DFT results

Compound	Symmetry	Case	Functional	Remark	Result
amorphous gallium zinc oxide with an atomic Ga:Zn ratio of 1:1	-	Ga atom (neighbours O at 1.83, 1.83 and 1.84 Å; H at 1.63 Å; nearest metal Ga at 2.79 Å; 1.63 Å from the defect) at an O vacancy holding one H (charge +1; as H on metal; the missing O was bonded to 2 Ga and 2 Zn; nearest metals Ga at 1.8 Å, Zn at 2.0 Å, Ga at 2.5 Å, Zn at 2.7 Å and Zn at 2.9 Å)	LAK ΔSCF on r²SCAN geometries	not checked against measurements; a learned potential made the glass; without the cell's charged background, about 0.2 eV higher per unit of positive charge	Ga 2p core-level binding energy shift relative to the Ga average in the defect-free film 0.01 eV
a free-standing (100) film of 6 cation layers cut from monoclinic (P21/c) Hf0.5Zr0.5O2	-	Hf and Zr in alternate planes, with 2 NH3 taken up on each face per 27 Å² cell	r²SCAN on r²SCAN+rVV10 geometries	not checked against measurements; sensitive to the arrangement of H	abs(E_vac(top face) − E_vac(bottom face)) 0.01 eV
a-Si3N4 slab terminated by NH2 (4.3 nm⁻²) and NH (4.3 nm⁻²)	-	reaction N-H* + Ru(EtCp)2 → N-Ru(EtCp)* + EtCpH (Ru(EtCp)2 = bis(ethylcyclopentadienyl)ruthenium) at a full inhibitor layer of acetic acid (bound by AcOH + NH2* → C2H3O2* + NH3; 4.3 per nm²), lateral cell area: 1.16 nm²	r²SCAN+rVV10	a spectator ligand has slipped on or left its metal; one patch of a glass that a learned potential made; the slab has a lower form	reacting H-C distance at the transition state 2.57 angstrom; reacting Ru-N distance at the transition state 2.14 angstrom; reacting N-H distance at the transition state 1.41 angstrom; smallest of 5 reacting Ru–C interatomic distances at the saddle point 2.13 angstrom; largest of 5 reacting Ru–C interatomic distances at the saddle point 2.39 angstrom
TaN (tantalum(III) nitride)	P-6m2, no. 187	isolated 1.3 nm thick (0001) slab, thickness 9 atomic layers, two Ta-terminated surfaces, T = 300 K, I ∥ [1-100]	PBEsol on rescaled r²SCAN geometries	not checked against measurements; functionals differ widely on its moments	ballistic conductance per unit width G/W 8.55 G₀/nm; specific ballistic conductance Gb/A 0.512 ×10¹⁵ S/m²; area-normalized ballistic conductance relative to bulk 11.0; conductivity relative to bulk at the same constant relaxation time 10.3
monoclinic ZrO2	P21/c	Os on Zr's site, net spin 3 μB at charge +1 and 2 μB at charge 0	DFT (r2SCAN)	such energies were too low in their lab check	vertical emission energy for radiative electron capture at charge state +1 1.20 eV; vertical optical ionization energy, electron to the conduction band, initial charge state 0 2.70 eV
CH2CH(CH)O* → CH2CHO* + CH* on Ir(111)	-	-	r²SCAN+rVV10//rev-vdW-DF2	the same calculation in rev-vdW-DF2 missed its lab check	ETS − EIS, with the adsorbed reactant as initial state 0.37 eV
gas-phase dissociative ionization e⁻ + Rh(EtCp)(CO) → Rh(CO) + EtCp⁺ + 2 e⁻	-	-	B2GP-PLYP-D3(BJ)//ωB97X-D3(BJ)	not checked against measurements; a ground state's spin is unsure	0 K thermochemical limit for the reaction 11.07 eV
Mo((CH3)3CN)2(N(CH3)2)2 adsorbed on Si-terminated tetragonal MoSi2(112)	-	-	optB88-vdW//rev-vdW-DF2	the same calculation in rev-vdW-DF2 missed its lab check on binding energies	Gibbs free energy change on adsorption (harmonic) at 200 °C and 10 Pa -1.32 eV; Gibbs free energy change on adsorption (harmonic) at 300 °C and 10 Pa -0.93 eV; Gibbs free energy change on adsorption (harmonic) at 400 °C and 10 Pa -0.55 eV